La2PtSe (#166)
functional: DFT (r2SCAN)
volume: 28.7 Å3/atom

Hf2Zr2CN3 (P4mm)
functional: hybrid DFT (HSE06)
enthalpy of formation: -1.64 eV per atom

NaLiLaScTe4 (#10)
functional: DFT (r2SCAN)
harmonic average of the effective mass of holes over crystal directions: 0.415 mₑ
highest Γ-point phonon frequency of the simulation cell: 229.8 cm^-1
mixing energy relative to Li2LaScTe4 and Na2LaScTe4 in the P2/m structure: -9.042 meV per atom

CdZn3Se2Te2 (#8)
functional: hybrid DFT (HSE06)
calculated minimum direct energy gap: 1.512 eV

SrCaRh2Sn2 (Imma)
functional: SevenNet-l3i5 (machine-learned potential)
enthalpy of formation: -0.68 eV per atom

Zn4Se3Te (#8)
functional: LAK
remark: doubtful: it includes the strain energy of another functional's geometry
enthalpy of formation: -0.80 eV per atom

TiRh3 (Pm-3m)
functional: DFT (r2SCAN)
remark: without LO-TO splitting
highest optical phonon frequency at Γ: 220 cm^-1

PdPtS2 (Pmmm)
functional: LAK
remark: doubtful: it includes the strain energy of another functional's geometry
enthalpy of formation: -0.61 eV per atom

TiF (#166), -1% biaxial strain in the (0001) plane
functional: PBEsol+DMFT
calculated band gap: 0.00 eV

YPdAu4 (#160)
functional: PET-MAD-S 1.6 (machine-learned potential)
C44: 42.81 GPa
Hill-averaged Poisson ratio: 0.348
polycrystalline longitudinal sound velocity: 3.663 km s⁻¹
transverse wave speed cT in a polycrystalline solid: 1.767 km s⁻¹
ΘD (elastic): 221.4 K

In3Al2AsN2P2 (#8)
functional: PET-OMAD-S (machine-learned potential)
polycrystalline longitudinal sound velocity: 5.440 km s⁻¹
transverse wave speed cT in a polycrystalline solid: 2.879 km s⁻¹
ΘD (elastic): 358.5 K

CaZrHf2O7 (#5), +2% biaxial strain in the (001) plane, other dimensions held
functional: PET-MAD-S 1.6 (machine-learned potential)
remark: without LO-TO splitting
highest optical phonon frequency at Γ: 811 cm^-1

Sr2CaAl (#99)
functional: MACE-MPA-0 (machine-learned potential)
enthalpy of formation: -0.07 eV per atom

CrWCl2F4 (C2/m)
functional: DFT-PBEsol
enthalpy of formation: -1.75 eV per atom

CaLaAsTe (R3m)
functional: DFT (r2SCAN)
ΘD (elastic): 263.4 K

Zr4GaSnN2 (#187)
functional: DFT-PBEsol
enthalpy of formation: -1.28 eV per atom